Simulation summary

When Sr2CuAgAs2(0001) (space group P-6m2, #187) (terminated by a half layer of Sr over CuAs, from the bulk band edges) is calculated with DFT (r2SCAN) (remark: The ionisation energy lies outside the usual range, so it may be wrong), the conduction band minimum below the vacuum level is 1.27 eV.
When H at an interstitial site (H_i) in HgCdTe2 (space group P3m1, #156) is calculated with r2SCAN+rVV10 with HSE06 band edges, the E(+/0) - E_VBM is 0.61 eV and the donor ionization energy (+/0) is 0.00 eV.
When Ba3CrS5(11-22) (space group P63/mcm, #193) (terminated by BaS2 over 2 Ba) is calculated with DFT (r2SCAN), the surface energy γ is 0.50 J/m2.
We ran PBE0 on Li on Zn's site next to a vacancy of Ga in InGaZnO4 (space group P2/m) (an ordered alloy) (remark: the host may rearrange around Li_Zn–v_Ga(+2); the host may rearrange around Li_Zn–v_Ga(+1); Li_Zn–v_Ga can rearrange into a lower defect) and found that its E(2+/+) - E_VBM is 1.01 eV.
When Li on the Pt site (Li_Pt) in Li2Pt(IO3)6 (space group P3, #143) is calculated with r2SCAN with HSE06 band edges (remark: further charges may be stable), the zero-phonon line (ZPL) for electron capture at q = -2 is 2.03 eV, the Franck–Condon relaxation energy on electron trapping by the -2 charge state is 1.35 eV, the average phonon energy ⟨ħω⟩ for electron trapping at a defect of charge -2 is 46 meV, the lower limit on the Huang–Rhys factor for electron capture by a center of charge -2 is 29.4 and the classical activation energy for non-radiative electron capture by a centre of charge -2 is 0.08 eV.
When Ge on Y's site next to Ge on Y's site in cubic Y2O3 (space group Ia-3) is calculated with hybrid DFT (HSE06), the metastable E(2+/+) - E_VBM is 3.84 eV, the metastable E_CBM - E(2+/+) is 1.82 eV, the metastable E(+/0) - E_VBM is 2.80 eV, the metastable donor ionization energy (+/0) is 2.86 eV, the metastable acceptor ionization energy (0/−) is 4.59 eV and the metastable E_CBM - E(0/−) is 1.07 eV.
We ran DFT (r2SCAN) on a neutral missing Ir atom (V_Ir) in B2 IrAl (Ir-rich) and found that its unrelaxed defect formation energy is 1.55 eV and its ΔM_tot is 0.0 μ_B.
We ran DFT (r2SCAN) on MgMo3S4(001) (space group P-1, #2) (terminated by MgS over S) and found that its surface relaxation Δz of the outer S atoms (relative to the slab center, outward positive) is -0.04 Å and its surface relaxation Δz of the outer Mg atoms (relative to the slab center, outward positive) is -1.71 Å.
When Ta-site W (W_Ta) in Ta2Pd3Se8 (space group Pbam, #55) is calculated with r2SCAN with HSE06 band edges, the no. of unpaired electrons for defect charge +1 is 0.00 and the no. of unpaired electrons for defect charge 0 is 1.
When S-site Cl (Cl_S) in rock-salt CaS (space group Fm-3m, #225) is calculated with hybrid DFT (HSE06), the E(+/0) - E_VBM is 3.37 eV and the donor ionization energy (+/0) is 0.05 eV.
When F-site S (S_F) in hexagonal tungsten bronze-type AlF3 (site 16h at 0.18 0.11 0.53, in the growth that favours it most) is calculated with r2SCAN with HSE06 band edges (remark: further charges may be stable), the formation energy at the VBM for charge state +3 is -4.62 eV, the formation energy at the VBM for charge state +2 is -3.52 eV, the formation energy at the VBM for charge state +1 is -0.85 eV, the formation energy at the VBM for charge state 0 is 2.43 eV and the formation energy at the VBM for charge state -1 is 8.90 eV.
We ran hybrid DFT (HSE06) on a (110)-oriented surface of lanarkite (Pb2O(SO4)) (terminated by Pb over O, from the bulk band edges) and found that its conduction band minimum below the vacuum level is 1.81 eV.